Within LDA, ScNbO₄(110) surface (C2/m, #12) (11.1 Å film) is found to have an ionisation energy of 7.28 eV.
A cadmium dopant on a bismuth site (Cd_Bi) (next to 3 Bi) in Bi₃Te₂S (P3̄m1, #164) (1 in 18) was studied in MS-B86bl (remark: doubtful: the moment doesn't fit the electron count, so bands are partly filled on this k-mesh), where its total spin magnetic moment of the cell equals 0.548 μB and its highest spin moment of any atom equals 0.043 μB.
Within HSE06, Zr₃ZnIn₂(110) surface (P4/mmm, #123) (4.4 Å film) is found to have a calculated E_gap of 0.00 eV.
A neutral missing sodium atom (v_Na) in ordered Rb₀.₅Na₀.₅MgP (P4mm, #99) (24-atom cell, from the pure elements) was studied in PBEsol, where its E_form equals 1.62 eV.
Within r2SCAN, a scandium dopant on a zinc site (Sc_Zn) in monoclinic ZnWO₄ (1 in 4) is found to have an energy of substitution of -4.15 eV.
ZrSe₂ (Pca2₁, #29) was studied in r2SCAN, where its mh* (harmonic average over directions) equals 0.322 m₀.
A gallium dopant on a tin site (Ga_Sn) (site 2 of 3) in MgLa₂Sn₈ (Cmmm, #65) (1 in 24) was studied in AM05, where its electronic DOS in a window of about ±0.4 eV centered on the Fermi energy equals 0.538 states/eV per atom.
A chlorine dopant on a sulfur site (Cl_S) (site 1 of 3) in a sheet of TaWS₃Se (1 in 18) was studied in HSE06 (remark: doubtful: it includes the strain energy of another functional's geometry), where its energy of substitution equals -0.20 eV.
Within HSE06, S substituting for O (site 3 of 7) in Al2Ti2GeO9 (C2/m) (1 in 18) is found to have a calculated largest eigenvalue gap in the neighborhood of the Fermi level of 1.545 eV and a calculated HOMO-LUMO energy gap ΔEHL of 1.545 eV.
LaCoGe2Si (Fmm2) was studied in PBEsol, where its electronic DOS in a window of about ±0.4 eV centered on the Fermi energy equals 0.370 states/eV per atom, its shear modulus (VRH average) equals 67.92 GPa, its isotropic Young's modulus in the Voigt–Reuss–Hill (VRH) scheme equals 169.7 GPa, its Voigt-Reuss-Hill Poisson ratio ν_VRH equals 0.249, its aggregate compressional wave velocity VP equals 5.378 km s⁻¹ and its polycrystalline shear wave velocity equals 3.107 km s⁻¹.
Within r2SCAN, MgZrPt2 (Cmcm) is found to have a calculated E_gap of 0.00 eV.
Within r²SCAN+D3(BJ), CuPtSb(001) surface (Cmce, #64) (12.9 Å film) is found to have an electronic DOS in a window of about ±0.2 eV centered on the Fermi energy of 0.487 states/eV per atom.
Within PBEsol, AuCuSn₂(101̄0) surface (P3̄m1, #164) (11.0 Å film) is found to have a calculated E_gap of 0.00 eV.
In₂AuCoSb₂(112̄0) surface (R3̄m, #166) (6.7 Å film) was studied in r2SCAN, where its electronic DOS in a window of about ±0.2 eV centered on the Fermi energy equals 0.545 states/eV per atom.
ordered K₀.₆Na₀.₄I(010) surface (Immm, #71) (6.8 Å film) was studied in HSE06, where its surface energy σ equals 0.08 J/m^2.
Br substituting for S in 1T-TiS2 (P-3m1) (12.5% Br) was studied in rVV10, where its electronic DOS in a window of about ±0.4 eV centered on the Fermi energy equals 0.551 states/eV per atom.
Within WC, a nitrogen dopant on an oxygen site (N_O) (4-fold site) in LaSbO₄ (C2/c, #15) (1 in 16) is found to have a total spin magnetic moment of the cell of 1 μB and a highest spin moment of any atom of 0.620 μB.
Within r2SCAN, Sc₂Zn₂Sn(100) surface (P4/mbm, #127) (13.6 Å film) is found to have a vacuum work function of 3.54 eV.
Within r²SCAN+SOC, TiGe(001) surface (Cmcm, #63) (9.2 Å film) is found to have a vacuum work function of 3.97 eV.
Fe₁₅PdB₈ (Imm2, #44) was studied in r2SCAN, where its unit-cell parameter a equals 7.244 Å, its length of lattice vector b equals 8.526 Å and its c equals 7.254 Å.
Hg substituting for Ga (site 2 of 3) in In5Ga3Se5S3 (P3m1) (16.7% Hg) was studied in r²SCAN+D3(BJ)-ATM, where its calculated HOMO-LUMO energy gap ΔEHL equals 0.000 eV.
A nitrogen dopant on a sulfur site (N_S) (site 2 of 2) in Ca₂Y₃S₆ (C2/m, #12) (1 in 18) was studied in HSE06, where its energy of substitution equals 1.66 eV.
Within OFR2, a neutral Be vacancy in BeCu2Cl4 (I-42m) (35-atom cell, from the pure elements) (remark: doubtful: it includes the strain energy of another functional's geometry) is found to have an E_form of 2.69 eV.
Within HSE06, M-type GdTaO4 (C2/c) (remark: doubtful: the k-points may have missed a band edge, or a crossing of bands) is found to have a calculated E_gap of 5.69 eV.